DFT results

- Li2MgMnN2 (P4/nmm): r²SCAN ΔE_f -0.60 eV/atom
- Li4TlY3O8 (P-4m2): r²SCAN ΔE_f -2.66 eV/atom
- ScInZr2S6 (P63/mcm): r²SCAN+rVV10 ΔE_f -1.66 eV/atom
- NaH4BO4 (P2_1): r²SCAN+rVV10 ΔE_f -1.64 eV/atom [measured: NaH4BO4 (P-1): formation enthalpy -378 kcal/mol (298 K)]
- LaO (R-3m): GGA-PBE ΔE_f -2.72 eV/atom
- BaF2 (I4/mmm): GGA-PBE ΔE_f -3.63 eV/atom [measured: BaF2 (Fm-3m): formation enthalpy -4.1703 eV/atom (298 K)]
- As2SeS (Pc): r²SCAN+rVV10 ΔE_f -0.11 eV/atom
- Na3H2(BH4) (Cmc2_1): r²SCAN ΔE_f -0.32 eV/atom
- SrSe11O23 (Pm): r²SCAN+rVV10 ΔE_f -0.92 eV/atom
- Na2MgBeN2 (Cmc2_1): GGA-PBE ΔE_f -0.34 eV/atom
- NbPd2Zn (P4/mmm): r²SCAN ΔE_f -0.46 eV/atom
- Zr5Ge3 (P6_3/mcm): r²SCAN ΔE_f -0.87 eV/atom
- K2NaIF2 (P4/mmm): r²SCAN ΔE_f -2.51 eV/atom
- Na3Mn3BiP2 (P4/nmm): r²SCAN+rVV10 ΔE_f -0.55 eV/atom
- Li2ZrS3 (C2/m): GGA-PBE ΔE_f -1.50 eV/atom
- K2UF6 (P-62m): r²SCAN ΔE_f -3.67 eV/atom
- Li2AuAs (F-43m): r²SCAN ΔE_f -0.58 eV/atom
- BiOsO4 (C2/c): HSE ΔE_f -1.05 eV/atom
- BaRu2Sb2 (P4/nmm): GGA-PBE ΔE_f -0.32 eV/atom
- Lu2Cd3S6 (C2/m): r²SCAN+rVV10 ΔE_f -1.44 eV/atom
- CsSrCl3 (P2_13): r²SCAN ΔE_f -2.58 eV/atom
- CsInP2 (C222_1): r²SCAN+rVV10 ΔE_f -0.48 eV/atom
- NaFe4Sb12 (Im-3): r²SCAN ΔE_f -0.02 eV/atom
- DyGa (Cmcm): GGA-PBE ΔE_f -0.63 eV/atom
- SeO2 (P2_1/m): r²SCAN+rVV10 ΔE_f -0.64 eV/atom [measured: SeO2 (P42/mbc): formation enthalpy -236.1 kJ/mol (298 K)]
- NaAu2P (I4_1/amd): r²SCAN+rVV10 ΔE_f -0.33 eV/atom
- YPt2Si (Cmcm): r²SCAN ΔE_f -1.22 eV/atom
- TaCBr (P3m1): r²SCAN+rVV10 ΔE_f -0.17 eV/atom
- BaSnS2 (P2_1/c): r²SCAN+rVV10 ΔE_f -1.53 eV/atom
- 4H-SrMnO3 (P63/mmc): GGA-PBE ΔE_f -2.30 eV/atom
- KCuMnF6 (Pccm): r²SCAN ΔE_f -2.57 eV/atom
- Rb2Ag2GeS4 (C2/c): r²SCAN ΔE_f -0.80 eV/atom